[HSE12s] tetragonal Ag2Si (space group P4/nmm): density of states within about 0.2 eV of the Fermi energy = 0.326 states/eV per atom
[DFT-r2SCAN] hexagonal Al2Sc (space group P6/mmm): density of states within about 0.2 eV of the Fermi energy = 0.351 states/eV per atom, average vF = 6.106 10⁵ m/s, Drude ħω_p (rms average over x, y and z) = 4.699 eV, in-plane Drude plasma frequency = 3.824 eV, ωp ∥ c = 6.083 eV, product of resistivity and electron mean free path, averaged over directions = 15.91 10⁻¹⁶ Ω m²
[DFT-HSE06] orthorhombic Ga2YLa (space group Amm2): density of states within about 0.2 eV of the Fermi energy = 0.472 states/eV per atom, average vF = 3.111 10⁵ m/s
[DFT-HSE06] orthorhombic InAg (space group Pmma): density of states within about 0.2 eV of the Fermi energy = 0.218 states/eV per atom, average vF = 10.37 10⁵ m/s
[DFT (LDA)] SrMgIn2Zn2 (space group P-3m1): density of states within about 0.2 eV of the Fermi energy = 0.411 states/eV per atom
[DFT-PBEsol] orthorhombic ZnAgSr2 (space group Amm2): density of states within about 0.2 eV of the Fermi energy = 0.643 states/eV per atom, average vF = 4.303 10⁵ m/s, G_Hill = 13.28 GPa, polycrystalline Young's modulus (Hill) = 34.58 GPa, Voigt-Reuss-Hill Poisson ratio ν_VRH = 0.302, aggregate compressional wave velocity VP = 3.129 km/s
[AM05] orthorhombic Sc2SiAl (space group Pmma): density of states within about 0.2 eV of the Fermi energy = 0.792 states/eV per atom
[DFT-r2SCAN] Sc3N2 (space group R-3m): density of states within about 0.2 eV of the Fermi energy = 0.576 states/eV per atom
[DFT-HSE06] hexagonal AlCr2B (space group P6_3/mmc), -1.6% axial strain in the [11-20] direction: density of states within about 0.2 eV of the Fermi energy = 0.169 states/eV per atom, elastic strain energy = 0.968 meV atom⁻¹, stress along the uniaxial loading direction (positive for tension) = -2.620 GPa
[LAK] tetragonal AuPtSr4 (space group P4/mmm): density of states within about 0.2 eV of the Fermi energy = 0.618 states/eV per atom
[DFT (LDA)] Sc2RuPd (space group Fm-3m): density of states within about 0.2 eV of the Fermi energy = 0.386 states/eV per atom, average vF = 4.748 10⁵ m/s
[DFT-r2SCAN] Ce2O2S (space group P-3m1): density of states within about 0.2 eV of the Fermi energy = 0.935 states/eV per atom, degree of spin polarisation around EF = 99.78 %, largest on-site spin moment = 0.910 μ_B
[DFT-HSE06] tetragonal Nb2SrKO6 (space group P4/mmm): density of states within about 0.2 eV of the Fermi energy = 0.156 states/eV per atom
[DFT-HSE06] Zr4Ge2CN (space group P-3m1): density of states within about 0.2 eV of the Fermi energy = 0.312 states/eV per atom, G_Hill = 99.98 GPa, polycrystalline Young's modulus (Hill) = 249.8 GPa, stiffness matrix element C11 = 275.5 GPa, stiffness matrix element C12 = 98.98 GPa, stiffness matrix element C13 = 112.9 GPa
[WC] tetragonal In2ScBa (space group P4/mmm), constrained to the BaYIn2 lattice: density of states within about 0.2 eV of the Fermi energy = 0.850 states/eV per atom, average vF = 3.679 10⁵ m/s
[optB86b-vdW] tetragonal WS (tungsten monosulfide) (space group I4_1md), constrained to the NbS lattice: density of states within about 0.2 eV of the Fermi energy = 0.816 states/eV per atom, average vF = 3.895 10⁵ m/s